baddeleyite-type hafnium dioxide, vanadium substituting for Hf, spin-polarized, total moment 2 μB at charge state -1 and 3 μB at charge state -2; DD-r²SCAN (remark: the host also self-traps holes; such values missed their lab check); vertical emission energy for recombination of a valence band hole with the defect in charge state -2: 3.83 eV; vertical photoionization energy for hole emission from charge state -1: 6.13 eV